Relaxed structures from a DFT study of interstitial H in amorphous In-Y oxide (In:Y = 5:1)

They can include metastable forms and reference structures, such as a clean host or a free molecule. Learned potentials proposed many of the starting structures, and made any amorphous part.

A periodic cell (HIn50O90Y10, charge +1), relaxed in HSE06:
151
Lattice="12.629 0 0 0 12.629 0 0 0 12.629" pbc="T T T"
O 2.988 7.382 0.168
In 6.921 6.842 0.509
O 1.09 12.449 0.527
O 9.347 3.901 0.581
O 11.844 5.141 0.707
O 12.2 8.078 0.667
In 0.157 10.23 0.709
In 1.068 4.086 0.791
O 9.269 7.155 0.79
O 5.697 8.408 0.834
O 10.913 1.343 1.104
O 3.111 3.641 1.081
O 7.335 11.97 1.113
Y 3.164 11.925 1.215
In 3.606 5.723 1.316
In 9.188 0.264 1.387
In 3.802 8.848 1.488
In 6.843 9.998 1.498
In 7.594 3.682 1.609
O 2.053 9.941 1.553
O 5.657 2.895 1.718
In 10.885 3.53 1.931
In 6.139 0.715 2.035
In 12.557 0.556 2.065
O 1.534 5.758 2.098
O 7.245 5.729 2.196
O 0.315 2.799 2.3
In 12.199 6.713 2.33
O 4.893 10.674 2.276
O 4.16 0.858 2.401
O 7.986 1.703 2.392
O 12.3 10.869 2.63
In 9.104 7 2.846
O 7.989 8.947 2.855
In 3.918 2.938 2.974
O 10.603 5.413 3.073
O 4.088 5.184 3.273
O 3.162 8.195 3.427
O 10.77 8.134 3.515
O 2.528 11.733 3.513
O 9.743 12.081 3.468
Y 1.47 9.733 3.798
O 10.757 2.79 3.938
O 7.953 3.908 3.931
In 10.685 10.194 3.869
O 6.411 0.045 4.112
O 0.029 0.659 4.103
In 2.303 6.206 4.072
O 0.612 7.508 4.071
Y 6.253 5.385 4.285
In 4.559 11.48 4.331
O 2.488 2.337 4.447
In 0.343 3.011 4.42
In 7.284 2.062 4.485
O 5.343 3.088 4.603
O 5.714 7.406 4.577
O 8.336 6.601 4.73
In 9.794 4.416 4.845
In 7.371 8.626 4.837
In 1.893 0.37 4.986
O 1.027 4.822 5.036
In 10.79 0.907 5.07
In 8.023 11.748 5.079
In 4.16 8.438 5.348
O 12.331 9.78 5.338
O 9.072 10.009 5.293
O 5.812 10.082 5.401
O 8.789 1.005 5.641
In 11.79 7.503 5.594
O 2.99 10.187 5.588
O 3.863 0.281 5.985
In 4.016 2.452 6.072
O 3.051 6.631 6.059
O 12.106 2.207 6.198
O 10.783 5.677 6.162
H 7.548 1.432 6.643
O 6.605 1.74 6.619
O 6.684 5.541 6.642
O 8.935 3.81 6.741
In 8.799 6.537 6.776
O 10.773 11.922 6.805
O 1.193 12.435 6.937
O 7.656 8.367 6.981
Y 1.43 5.071 7.116
O 10.387 8.112 7.094
In 12.601 10.685 7.164
O 7.54 11.397 7.209
O 2.33 2.907 7.258
O 0.426 7.164 7.498
O 4.509 8.235 7.547
In 3.055 11.454 7.455
In 7.027 3.648 7.567
O 4.88 3.804 7.564
In 4.919 6.091 7.627
Y 9.309 9.934 7.625
In 6.113 9.636 7.674
In 2.358 7.887 8.045
Y 0.407 1.778 8.08
In 6.239 0.166 8.161
In 9.725 0.394 8.2
O 1.812 9.918 8.209
Y 10.329 4.071 8.412
O 12.581 4.123 8.406
O 4.872 11.167 8.436
O 3.022 5.825 8.648
O 7.965 1.173 8.726
O 11.564 9.793 8.736
O 9.321 6.15 8.775
O 10.873 1.924 8.898
In 11.351 7.596 8.944
In 3.573 2.978 9.053
O 4.791 1.296 9.157
O 7.477 9.41 9.371
O 7.718 3.643 9.511
O 5.857 6.424 9.588
O 9.579 11.37 9.566
O 1.702 2.487 9.834
In 7.943 7.424 9.827
O 2.45 12.148 9.778
O 2.452 8.04 10.207
In 0.366 4.295 10.45
In 2.332 10.134 10.433
O 12.284 0.246 10.469
O 12.152 6.444 10.515
In 11.502 10.957 10.485
O 10.807 3.958 10.64
O 9.914 8.062 10.581
In 4.416 12.355 10.588
O 6.514 12.387 10.575
In 7.583 1.686 10.683
O 4.359 4.018 10.657
In 6.452 4.698 10.748
Y 3.732 6.267 10.806
In 7.948 10.949 10.815
In 1.505 0.95 11.295
O 0.513 9.736 11.31
Y 10.944 1.842 11.353
O 7.888 6.08 11.455
O 1.767 5.325 11.626
O 9.068 0.781 11.795
In 0.948 7.404 11.781
Y 10.183 5.621 11.898
O 3.739 10.793 11.883
O 0.311 2.682 12.015
O 6.64 2.951 11.986
O 3.588 1.039 12.092
In 4.576 2.856 12.438
O 8.036 9.64 12.361
O 5.212 5.646 12.521
In 9.978 8.844 12.517
O 10.841 10.715 12.5

A periodic cell (HIn50O90Y10, charge -1), relaxed in r2SCAN:
151
Lattice="12.629 0 0 0 12.629 0 0 0 12.629" pbc="T T T"
O 2.967 7.41 0.091
In 6.966 6.864 0.52
O 1.042 12.409 0.518
O 9.442 3.863 0.573
O 11.89 5.16 0.693
O 12.177 8.112 0.654
In 0.151 10.277 0.654
In 1.114 4.063 0.769
O 9.331 7.157 0.783
O 5.735 8.442 0.794
O 3.17 3.653 1.024
O 10.922 1.29 1.077
O 7.292 11.993 1.095
In 3.631 5.763 1.293
Y 3.145 11.957 1.268
In 9.175 0.249 1.414
In 3.817 8.887 1.379
O 2.038 9.929 1.502
In 6.867 10.016 1.508
In 7.633 3.64 1.589
O 5.649 2.826 1.715
In 10.947 3.484 1.922
In 12.54 0.488 2.109
In 6.151 0.733 2.134
O 1.555 5.745 2.054
O 7.304 5.703 2.19
O 0.364 2.76 2.293
In 12.21 6.701 2.303
O 4.885 10.665 2.303
O 8.024 1.695 2.44
O 4.156 0.816 2.539
O 12.253 10.874 2.593
In 9.134 6.964 2.84
O 8.044 8.943 2.841
In 3.903 2.939 2.977
O 10.638 5.376 3.08
O 4.113 5.179 3.239
O 3.198 8.077 3.274
O 2.383 11.757 3.438
O 10.79 8.108 3.536
O 9.715 12.065 3.479
Y 1.498 9.683 3.731
O 10.772 2.739 3.916
In 10.69 10.185 3.883
O 7.965 3.855 3.969
In 2.311 6.16 4.03
O 0.63 7.488 4.044
O 6.406 0.056 4.16
O 0.022 0.652 4.151
Y 6.281 5.335 4.293
In 0.361 2.984 4.438
In 4.534 11.436 4.357
O 2.495 2.348 4.476
O 5.788 7.403 4.526
O 5.332 3.171 4.574
In 7.264 2.05 4.716
O 8.378 6.579 4.732
In 7.448 8.608 4.85
In 9.818 4.363 4.852
In 1.913 0.366 4.995
O 0.976 4.841 5.018
In 10.784 0.872 5.091
In 7.973 11.705 5.121
In 4.184 8.36 5.249
O 12.378 9.785 5.31
O 9.111 9.991 5.324
O 3.058 10.078 5.327
O 5.983 10.141 5.41
In 11.805 7.473 5.58
O 8.812 0.955 5.76
O 3.822 0.189 5.945
O 3.062 6.596 5.998
In 4.161 2.384 6.148
O 12.051 2.263 6.221
O 10.783 5.625 6.204
O 6.209 1.726 6.582
O 6.755 5.454 6.644
O 8.937 3.709 6.73
In 8.788 6.487 6.798
O 10.827 11.945 6.799
O 7.685 8.334 7.022
O 1.191 12.542 6.996
Y 1.477 5.054 7.103
O 10.404 8.097 7.06
In 0.059 10.721 7.127
O 2.371 2.92 7.239
O 7.671 11.464 7.271
O 0.465 7.194 7.47
O 4.556 8.189 7.463
In 7.054 3.431 7.615
In 4.994 6.056 7.64
O 4.926 3.86 7.712
In 6.132 9.624 7.663
Y 9.381 9.952 7.662
In 3.082 11.888 7.802
In 9.484 0.482 7.982
In 2.414 7.958 7.962
In 6.202 0.184 8.079
Y 0.302 1.782 8.112
O 1.938 10.036 8.147
Y 10.31 4.077 8.397
O 12.579 4.132 8.397
O 4.915 11.107 8.423
O 3.034 5.86 8.618
O 7.792 1.376 8.714
O 11.625 9.805 8.676
O 4.327 1.022 8.775
O 9.39 6.187 8.812
O 10.741 1.904 8.854
In 11.383 7.599 8.912
In 3.553 2.978 9.071
O 7.523 9.486 9.359
O 7.799 3.76 9.542
O 9.608 11.489 9.497
O 5.875 6.527 9.592
In 7.993 7.519 9.804
O 1.674 2.497 9.85
O 2.44 12.134 9.929
O 2.448 8.047 10.137
O 12.293 0.302 10.401
In 0.361 4.291 10.447
In 11.51 10.992 10.403
O 6.515 12.329 10.419
O 12.121 6.444 10.525
O 9.965 8.273 10.481
In 2.393 10.105 10.46
O 10.818 3.934 10.623
O 4.394 4.054 10.651
In 6.496 4.814 10.734
In 4.459 12.426 10.708
In 7.448 1.771 10.759
Y 3.736 6.289 10.768
In 8.039 11.032 10.824
H 5.501 1.739 10.944
Y 10.86 1.815 11.31
O 0.517 9.726 11.262
In 1.466 0.978 11.351
O 7.955 6.197 11.436
O 1.776 5.327 11.597
O 8.96 0.75 11.778
In 0.936 7.416 11.762
Y 10.188 5.574 11.902
O 3.799 10.757 11.944
O 0.249 2.681 12.029
O 3.486 1.026 12.206
O 6.879 3.301 12.159
In 4.699 2.834 12.403
O 8.086 9.68 12.368
O 10.843 10.782 12.434
O 5.227 5.746 12.501
In 10.028 8.862 12.494

A periodic cell (HIn50O90Y10, charge -1), relaxed in HSE06:
151
Lattice="12.629 0 0 0 12.629 0 0 0 12.629" pbc="T T T"
O 2.96 7.394 0.105
In 6.93 6.85 0.529
O 1.051 12.412 0.534
O 9.431 3.892 0.625
O 11.886 5.144 0.7
O 12.215 8.091 0.658
In 0.168 10.247 0.658
In 1.103 4.05 0.769
O 9.353 7.168 0.782
O 5.734 8.449 0.783
O 3.158 3.654 1.029
O 10.929 1.303 1.085
O 7.312 12.003 1.164
In 3.606 5.752 1.302
Y 3.145 11.95 1.272
In 9.166 0.308 1.43
In 3.821 8.868 1.392
O 2.06 9.93 1.508
In 6.863 10.025 1.488
In 7.61 3.647 1.586
O 5.641 2.827 1.713
In 10.946 3.495 1.945
In 12.519 0.467 2.104
O 1.536 5.723 2.059
In 6.147 0.74 2.158
O 7.299 5.7 2.186
O 0.347 2.77 2.296
In 12.21 6.702 2.3
O 4.888 10.656 2.303
O 4.149 0.832 2.488
O 8.004 1.727 2.455
O 12.286 10.854 2.589
In 9.143 6.983 2.836
O 8.019 8.927 2.808
In 3.907 2.937 2.98
O 10.636 5.4 3.081
O 4.1 5.173 3.236
O 3.18 8.037 3.256
O 10.784 8.139 3.542
O 2.426 11.738 3.468
O 9.794 12.107 3.456
Y 1.516 9.675 3.729
O 10.771 2.762 3.932
In 10.717 10.214 3.884
O 7.952 3.868 4.009
In 2.279 6.127 4.025
O 0.619 7.479 4.044
O 0.032 0.649 4.134
O 6.396 0.086 4.175
Y 6.282 5.348 4.296
In 0.365 2.972 4.431
In 4.539 11.408 4.366
O 2.498 2.339 4.468
O 5.793 7.42 4.513
O 5.325 3.169 4.581
In 7.264 2.058 4.731
O 8.365 6.597 4.714
In 7.451 8.628 4.811
In 9.808 4.375 4.855
In 1.918 0.368 4.989
O 0.97 4.818 5.033
In 10.778 0.868 5.068
In 4.151 8.279 5.231
In 7.929 11.711 5.164
O 12.402 9.803 5.315
O 3.108 10.024 5.298
O 9.117 10.034 5.287
O 6.059 10.202 5.388
In 11.803 7.488 5.575
O 8.812 0.947 5.747
O 3.816 0.188 5.946
O 3.051 6.558 5.976
O 12.071 2.229 6.196
In 4.168 2.382 6.15
O 10.756 5.662 6.174
O 6.22 1.745 6.605
O 6.742 5.469 6.643
O 8.944 3.721 6.75
In 8.784 6.516 6.774
O 10.823 11.941 6.816
O 7.705 8.369 6.958
O 1.204 12.536 6.995
Y 1.486 5.066 7.104
O 10.425 8.114 7.067
In 0.071 10.727 7.135
O 2.39 2.934 7.239
O 7.695 11.473 7.303
O 4.558 8.166 7.436
O 0.48 7.202 7.47
In 7.054 3.457 7.613
In 6.128 9.611 7.611
Y 9.399 9.967 7.621
O 4.927 3.859 7.727
In 4.996 6.043 7.666
In 3.092 11.893 7.81
In 9.499 0.476 8.003
In 2.42 7.963 7.986
In 6.216 0.193 8.092
Y 0.311 1.803 8.085
O 1.955 10.034 8.137
Y 10.299 4.081 8.415
O 12.573 4.139 8.391
O 4.942 11.114 8.353
O 3.036 5.883 8.616
O 7.812 1.351 8.744
O 11.64 9.819 8.684
O 4.341 1.015 8.794
O 10.763 1.905 8.849
O 9.359 6.187 8.777
In 11.386 7.62 8.913
In 3.556 2.96 9.076
O 7.477 9.41 9.322
O 7.76 3.748 9.545
O 9.592 11.46 9.515
O 5.866 6.503 9.606
O 1.668 2.482 9.832
In 7.997 7.477 9.808
O 2.453 12.123 9.922
O 2.475 8.058 10.151
O 12.282 0.278 10.443
In 0.347 4.29 10.438
In 11.502 10.982 10.417
O 6.507 12.305 10.435
O 12.116 6.466 10.512
O 9.94 8.278 10.463
In 2.402 10.11 10.474
O 10.809 3.943 10.631
O 4.381 4.038 10.659
In 6.48 4.805 10.745
In 7.969 10.932 10.73
In 4.456 12.443 10.721
In 7.451 1.77 10.773
Y 3.72 6.273 10.78
H 5.52 1.719 10.972
In 1.46 0.973 11.344
Y 10.876 1.817 11.313
O 0.538 9.721 11.269
O 7.938 6.193 11.458
O 1.752 5.329 11.582
O 8.974 0.868 11.83
In 0.935 7.412 11.754
O 3.803 10.78 11.935
O 0.262 2.688 12.011
Y 10.179 5.552 11.953
O 3.471 1.039 12.185
O 6.859 3.309 12.163
O 8.073 9.7 12.348
In 4.685 2.833 12.415
O 10.873 10.728 12.433
O 5.2 5.746 12.509
In 9.998 8.861 12.469

A periodic cell (HIn50O90Y10, charge -1), relaxed in r2SCAN:
151
Lattice="12.629 0 0 0 12.629 0 0 0 12.629" pbc="T T T"
O 3.002 7.372 0.107
In 10.04 8.773 0.269
O 9.367 3.818 0.486
In 6.887 6.71 0.554
O 12.248 8.078 0.582
O 1.078 12.436 0.561
O 11.777 5.153 0.727
O 5.668 8.334 0.681
In 0.137 10.259 0.7
In 1.016 4.104 0.795
O 9.134 6.949 0.793
O 3.063 3.607 1.009
O 10.928 1.345 1.115
Y 3.153 11.916 1.248
In 3.566 5.707 1.269
In 9.211 0.267 1.429
In 7.502 3.595 1.377
In 3.786 8.867 1.365
O 7.41 11.884 1.369
O 2.008 9.895 1.549
In 6.797 9.907 1.497
O 5.566 2.739 1.566
In 10.822 3.532 1.941
In 12.557 0.547 2.117
In 6.175 0.722 2.1
O 1.484 5.82 2.053
In 12.075 6.745 2.244
O 0.29 2.838 2.329
O 7.129 5.515 2.254
O 4.861 10.615 2.252
O 8.013 1.786 2.425
O 4.193 0.711 2.572
O 10.495 8.469 2.609
O 12.31 10.915 2.645
In 3.843 2.862 2.862
In 8.962 6.918 2.867
O 7.556 8.595 2.909
O 4.01 5.188 3.238
O 10.544 5.45 3.154
O 3.199 8.199 3.398
O 2.37 11.75 3.416
O 9.77 12.094 3.528
Y 1.457 9.748 3.796
In 10.713 10.157 3.846
O 10.733 2.803 3.946
In 2.227 6.298 4.021
O 0.347 7.537 3.997
O 0.01 0.701 4.148
O 6.468 0.021 4.171
O 5.375 2.926 4.303
In 4.537 11.521 4.256
O 2.445 2.401 4.422
In 0.335 3.09 4.45
O 7.878 3.899 4.358
Y 6.05 5.167 4.484
In 7.28 1.988 4.675
O 8.36 6.613 4.836
In 9.786 4.401 4.937
In 1.908 0.4 4.956
In 7.268 8.505 4.969
In 8.069 11.67 5.047
In 10.772 0.942 5.091
O 1.003 4.933 5.089
O 9.064 9.879 5.226
O 5.614 7.143 5.314
O 5.761 10.021 5.314
In 4.089 8.545 5.392
O 12.316 9.725 5.353
O 2.938 10.318 5.557
O 3.894 0.28 5.776
O 8.78 0.91 5.778
In 12.032 7.346 5.874
In 4.128 2.564 5.952
O 2.555 7.141 6
O 12.131 2.262 6.226
O 4.321 4.703 6.266
O 10.796 5.617 6.305
O 6.108 2.013 6.724
O 9.336 3.409 6.817
O 10.773 11.886 6.779
In 8.85 6.561 6.907
O 1.175 12.486 6.927
O 7.035 5.285 7.003
Y 1.958 5.014 7.067
O 10.416 8.116 7.11
O 7.658 8.356 7.115
In 12.628 10.707 7.162
O 7.493 11.355 7.161
O 2.535 2.847 7.317
In 5.185 6.27 7.472
In 3.105 11.641 7.49
In 7.482 3.316 7.645
O 4.518 8.373 7.612
Y 9.358 9.975 7.634
O 0.402 7.16 7.725
In 6.158 9.682 7.829
In 6.181 0.283 7.928
In 2.358 7.98 8.037
In 9.711 0.528 8.058
H 3.675 0.821 8.068
Y 0.482 1.777 8.084
O 1.856 10.048 8.226
O 0.266 4.122 8.348
Y 10.66 4.161 8.333
O 4.953 11.275 8.536
O 3.228 6.025 8.578
O 7.908 1.17 8.669
O 11.561 9.803 8.746
O 10.968 1.931 8.885
O 9.502 6.193 8.921
In 3.665 2.478 9.1
In 11.346 7.629 9.076
O 7.625 9.5 9.467
O 9.625 11.486 9.514
O 7.946 3.576 9.623
O 5.943 6.524 9.563
O 5.376 1.409 9.68
O 1.767 2.405 9.9
In 8.031 7.514 9.958
O 2.573 12.176 9.952
O 2.452 8.07 10.211
O 4.41 3.987 10.39
In 0.499 4.27 10.425
O 12.307 0.254 10.509
In 2.35 10.154 10.462
In 11.487 10.975 10.505
O 10.956 3.963 10.584
In 6.515 4.694 10.569
O 12.204 6.391 10.563
In 7.437 1.574 10.696
Y 3.806 6.284 10.707
In 4.578 12.239 10.736
O 9.992 8.055 10.812
In 8.204 11.002 11
O 6.594 12.228 11.087
Y 10.914 1.865 11.326
O 0.507 9.792 11.294
In 1.516 0.919 11.38
O 7.868 6.034 11.44
O 1.868 5.296 11.622
O 9.046 0.706 11.8
Y 10.177 5.628 11.785
In 1.002 7.394 11.759
O 0.308 2.672 12.034
O 6.692 3.057 11.967
O 3.763 10.666 12
O 3.635 1.015 12.168
In 4.576 2.923 12.297
O 5.168 5.502 12.472
O 8.13 9.595 12.5
O 10.799 10.735 12.529

A periodic cell (HIn50O90Y10, charge -1), relaxed in HSE06:
151
Lattice="12.629 0 0 0 12.629 0 0 0 12.629" pbc="T T T"
O 3.001 7.361 0.122
In 10.027 8.771 0.257
O 9.362 3.852 0.524
In 6.879 6.707 0.554
O 12.264 8.06 0.583
O 1.093 12.449 0.586
O 11.776 5.154 0.734
O 5.678 8.333 0.728
In 0.151 10.227 0.709
In 1.008 4.106 0.798
O 9.118 6.967 0.788
O 3.055 3.611 1.017
O 10.922 1.353 1.135
In 7.482 3.597 1.349
In 3.559 5.698 1.268
Y 3.154 11.904 1.254
In 9.172 0.33 1.403
In 3.789 8.853 1.383
O 7.397 11.911 1.389
In 6.799 9.927 1.504
O 5.554 2.739 1.571
O 2.024 9.895 1.554
In 10.822 3.551 1.956
In 12.531 0.525 2.114
In 6.161 0.73 2.133
O 1.476 5.814 2.059
O 7.127 5.503 2.241
In 12.08 6.75 2.249
O 0.276 2.852 2.329
O 4.862 10.61 2.266
O 7.986 1.816 2.439
O 4.18 0.718 2.55
O 10.506 8.478 2.599
O 12.329 10.903 2.645
In 3.84 2.861 2.866
In 8.973 6.94 2.857
O 7.584 8.631 2.905
O 10.54 5.468 3.149
O 4.002 5.187 3.23
O 3.186 8.191 3.403
O 2.397 11.731 3.435
O 9.794 12.111 3.519
Y 1.465 9.75 3.803
In 10.72 10.169 3.826
O 10.737 2.836 3.957
In 2.217 6.297 4.017
O 0.34 7.529 4.013
O 0.012 0.703 4.134
O 6.474 0.015 4.186
O 5.367 2.914 4.305
In 4.541 11.499 4.272
O 2.453 2.39 4.423
In 0.352 3.095 4.433
O 7.86 3.916 4.442
Y 6.032 5.164 4.482
In 7.278 1.997 4.674
O 8.385 6.644 4.819
In 1.91 0.397 4.941
In 9.783 4.422 4.938
In 7.267 8.514 4.944
In 8.115 11.705 5.035
In 10.781 0.972 5.089
O 1.043 4.911 5.089
O 9.08 9.909 5.205
O 5.623 7.143 5.278
O 5.745 9.998 5.326
In 4.086 8.518 5.388
O 12.321 9.741 5.356
O 2.95 10.292 5.558
O 8.795 0.943 5.743
O 3.888 0.272 5.766
In 12.034 7.369 5.887
In 4.144 2.549 5.958
O 2.563 7.121 6.003
O 12.158 2.266 6.2
O 4.351 4.697 6.27
O 10.799 5.643 6.289
O 6.125 2.017 6.738
O 9.357 3.446 6.841
O 10.768 11.898 6.811
In 8.856 6.586 6.884
O 1.178 12.476 6.911
O 7.048 5.323 7.014
Y 2 5.011 7.055
O 10.421 8.131 7.12
O 7.673 8.382 7.062
O 7.507 11.355 7.141
In 0.004 10.706 7.169
O 2.578 2.859 7.331
In 5.191 6.264 7.478
In 3.111 11.627 7.469
In 7.491 3.352 7.615
O 4.531 8.349 7.597
Y 9.36 9.982 7.596
O 0.398 7.203 7.727
In 6.151 9.684 7.755
In 6.216 0.282 7.93
Y 0.515 1.801 8.043
In 2.364 7.977 8.04
In 9.754 0.508 8.131
H 3.637 0.8 8.074
O 1.873 10.044 8.224
O 0.294 4.135 8.346
Y 10.694 4.181 8.323
O 4.97 11.278 8.488
O 3.231 6.029 8.576
O 7.942 1.143 8.678
O 11.566 9.821 8.756
O 11.023 1.933 8.879
O 9.495 6.193 8.889
In 3.653 2.447 9.128
In 11.337 7.647 9.081
O 7.575 9.419 9.43
O 7.835 3.549 9.605
O 5.928 6.49 9.572
O 9.599 11.445 9.554
O 5.37 1.379 9.666
O 1.746 2.368 9.889
In 8.024 7.45 9.936
O 2.569 12.158 9.977
O 2.46 8.067 10.216
O 4.376 3.958 10.419
In 0.489 4.264 10.423
In 2.357 10.146 10.473
In 11.474 10.951 10.534
O 12.266 0.225 10.588
O 10.944 3.977 10.573
In 6.475 4.682 10.597
O 12.192 6.408 10.556
In 7.429 1.573 10.687
Y 3.786 6.267 10.708
In 4.576 12.238 10.736
O 9.96 8.047 10.803
In 8.105 10.877 10.91
O 6.605 12.21 11.054
Y 10.926 1.879 11.337
O 0.524 9.785 11.304
In 1.498 0.898 11.381
O 7.857 6.012 11.446
O 1.845 5.301 11.61
O 9.038 0.859 11.842
Y 10.175 5.621 11.811
In 1 7.388 11.751
O 0.319 2.689 12.025
O 6.662 3.042 11.973
O 3.777 10.672 11.996
O 3.627 1.011 12.152
In 4.556 2.899 12.314
O 5.157 5.52 12.467
O 8.124 9.616 12.509
O 10.831 10.687 12.545

A periodic cell (HIn50O90Y10, charge -1), relaxed in r2SCAN:
151
Lattice="12.629 0 0 0 12.629 0 0 0 12.629" pbc="T T T"
O 3.032 7.405 0.157
O 9.575 3.762 0.445
In 7.026 6.944 0.45
O 1.006 12.364 0.582
O 11.963 5.17 0.714
O 12.332 8.081 0.727
In 1.197 4.084 0.799
O 9.448 7.166 0.792
In 0.105 10.225 0.761
O 10.951 1.249 1.091
O 3.244 3.658 1.076
O 7.626 11.722 1.231
In 3.78 5.763 1.294
Y 3.133 11.969 1.298
O 5.667 8.144 1.408
In 7.726 3.638 1.491
In 3.765 8.906 1.466
In 9.354 0.095 1.637
In 6.823 9.874 1.603
O 2.013 9.967 1.633
In 6.288 0.684 1.726
O 5.742 2.885 1.756
In 10.999 3.497 1.923
O 7.411 5.695 2.101
O 1.65 5.757 2.098
In 12.574 0.516 2.157
O 4.931 10.712 2.212
O 8.097 1.654 2.289
O 0.409 2.756 2.302
In 12.296 6.69 2.348
O 4.356 0.756 2.561
O 12.262 10.861 2.703
In 9.189 6.937 2.83
O 8.184 8.955 2.883
In 4.021 2.911 2.977
O 10.686 5.343 3.078
O 4.195 5.212 3.247
O 3.178 8.211 3.446
O 10.848 8.043 3.585
O 2.594 11.681 3.62
O 9.864 12.089 3.66
O 10.843 2.724 3.939
O 8.018 3.821 3.898
Y 1.471 9.694 3.888
In 10.696 10.105 3.946
O 6.607 0.043 4.058
In 2.407 6.179 4.068
O 0.684 7.456 4.13
O 0.107 0.661 4.2
Y 6.331 5.36 4.214
In 4.714 11.675 4.199
In 0.417 2.974 4.447
O 2.588 2.31 4.47
In 7.286 2.021 4.59
O 5.395 3.204 4.59
O 8.399 6.542 4.707
O 5.767 7.38 4.651
In 9.83 4.351 4.831
In 7.423 8.607 4.821
O 1.107 4.791 5.041
In 1.977 0.362 5.082
In 8.135 11.768 5.146
In 10.844 0.902 5.199
In 4.181 8.468 5.324
O 5.753 10.101 5.33
O 12.308 9.734 5.405
O 9.105 9.966 5.361
In 11.826 7.434 5.633
O 8.84 1.025 5.814
O 2.75 9.966 5.79
O 3.933 0.175 6.026
In 4.174 2.441 6.114
O 3.184 6.513 6.054
O 10.822 5.588 6.205
O 12.135 2.259 6.274
O 6.241 1.771 6.566
O 6.728 5.466 6.614
O 8.938 3.768 6.722
In 8.785 6.467 6.772
O 7.654 8.314 6.936
O 10.787 11.943 6.901
O 1.21 12.425 7.011
Y 1.579 4.998 7.125
O 10.387 8.068 7.114
In 12.585 10.681 7.216
O 7.564 11.359 7.198
O 2.428 2.763 7.301
In 7.013 3.525 7.521
O 0.471 7.133 7.498
In 3.053 11.348 7.488
In 4.941 6.087 7.562
O 4.496 8.25 7.554
In 6.124 9.618 7.605
O 4.858 3.87 7.691
Y 9.305 9.904 7.728
In 6.121 0.198 7.907
In 2.366 7.932 8.065
In 9.535 0.43 8.186
Y 0.396 1.716 8.163
Y 10.432 4.084 8.301
O 0.057 4.089 8.392
O 1.73 9.941 8.361
O 4.918 11.16 8.395
O 3.025 5.881 8.675
O 9.368 6.098 8.771
O 11.491 9.804 8.774
O 7.738 0.944 8.928
O 10.772 1.933 8.887
In 11.398 7.603 8.953
In 3.652 2.859 9.145
O 7.506 9.313 9.271
O 5.059 1.285 9.489
O 7.629 3.568 9.483
O 5.888 6.467 9.541
O 9.462 11.437 9.723
In 7.984 7.373 9.795
O 1.726 2.475 9.871
O 2.607 12.172 9.88
O 2.449 8.082 10.256
In 0.455 4.315 10.435
O 12.245 0.326 10.459
O 10.892 4.049 10.547
O 12.226 6.47 10.527
In 2.305 10.184 10.522
In 11.396 11.024 10.528
O 9.946 8.061 10.572
In 7.247 1.758 10.742
O 4.412 3.963 10.739
In 6.482 4.783 10.721
Y 3.759 6.28 10.787
In 7.277 10.78 10.8
In 4.543 12.351 10.902
H 9.119 0.04 11.025
O 0.426 9.855 11.329
In 1.445 0.94 11.357
Y 10.891 2.028 11.378
O 8.012 6.079 11.438
O 9.003 0.826 11.612
O 1.841 5.321 11.633
In 1.008 7.399 11.841
Y 10.303 5.688 11.868
O 0.286 2.73 12.041
O 6.874 3.302 12.116
O 3.727 10.698 12.058
O 5.904 0.832 12.202
O 3.314 1.038 12.277
O 7.667 9.171 12.303
O 5.297 5.828 12.416
In 4.715 2.704 12.468
In 9.771 8.936 12.459
O 10.709 10.752 12.614
